DFT results

1. methyl-functionalized amorphous SiO2 (model of SiOCH) with 2.8 Si-CH3/nm² and 1.4 OH/nm², reaction O-[C4H12NSi]* + Ru(dmpd)2 → O-Ru(dmpd)* + [C4H12NSi]dmpd (Ru(dmpd)2 = bis(2,4-dimethylpentadienyl)ruthenium) at a full inhibitor layer of bis(dimethylamino)dimethylsilane (bound by SiMe2(NMe2)2 + H* → SiC4H12N* + C2H7N; 0.7 per nm²), 1.45 nm² cell: r2SCAN+rVV10 (remark: not checked against measurements; from a constrained structure, not a true saddle; one patch of a glass that a learned potential made; the slab may have a lower form) TS energy relative to separated reactants 4.02 eV, activation energy from the adsorbed state 4.75 eV
2. amorphous Al2O3 with 7.2 OH per nm², reaction [C5H7O2]* + Mo(MeCp)(CO)2(NO) → [C5H7O2]Mo(MeCp)(CO)(NO)* + CO (Mo(MeCp)(CO)2(NO) = dicarbonyl(methylcyclopentadienyl)(nitrosyl)molybdenum) at a full inhibitor layer of acetylacetone (enol) (bound by Hacac + OH* → C5H7O2* + H2O; 3.6 per nm²), 1.11 nm² cell: HSE06-D3(BJ)//r2SCAN+rVV10 (remark: not checked against measurements; an unconfirmed saddle; one patch of a glass that a learned potential made; the slab has a lower form) TS energy relative to separated reactants 1.22 eV, activation energy from the adsorbed state 1.88 eV
3. bare Ru(0001), reaction [C2H3O2]* + Ru(dmpd)2 → dmpd* + [C2H3O2]Ru(dmpd)* (Ru(dmpd)2 = bis(2,4-dimethylpentadienyl)ruthenium) at a full inhibitor layer of acetic acid (bound by AcOH → C2H3O2* + ½ H2; 7.6 per nm²), less one molecule per cell,, 1.57 nm² cell: optB88-vdW//r2SCAN+rVV10 (remark: not checked against measurements; from a constrained structure, not a true saddle) TS energy relative to separated reactants 4.76 eV, activation energy from the adsorbed state 5.51 eV
4. a-Si3N4 with an areal density of 4.3 per nm² for NH2 and 4.3 per nm² for NH, reaction N-H* + HfCp2Me2 → N-Hf(C5H5)2Me* + CH4 (HfCp2Me2 = bis(cyclopentadienyl)dimethylhafnium) at a full inhibitor layer of acetylacetone (enol) (bound by Hacac + NH2* → C5H7O2* + NH3; 3.4 per nm²), less one molecule per cell,, 1.16 nm² cell: ωB97M-V//r2SCAN+rVV10 (remark: not checked against measurements; its edge-sharing tetrahedra may be unusually reactive; one patch of a glass that a learned potential made; the slab has a lower form) TS energy relative to separated reactants 1.77 eV, activation energy from the adsorbed state 2.71 eV, ΔE‡ shift of the TS level by the inhibitor (inhibited − uninhibited, best site on each) 1.63 eV, adsorbed-product state energy with respect to the isolated reactants 0.09 eV, overall energy change of reaction from isolated reactants to isolated products -0.79 eV
5. bare W(110), reaction Mo(PhEt)2 → C16H19Mo* + H* (by C-H scission; Mo(PhEt)2 = bis(ethylbenzene)molybdenum) at a full inhibitor layer of butanal (bound by butanal → C4H7O* + ½ H2; 4.0 per nm²), 1.48 nm² cell: optB88-vdW//r2SCAN+rVV10 (remark: not checked against measurements) TS energy relative to separated reactants 1.34 eV, activation energy from the adsorbed state 2.36 eV, ΔE‡ shift of the TS level by the inhibitor (inhibited − uninhibited, best site on each) 4.23 eV, adsorbed-product state energy with respect to the isolated reactants 0.47 eV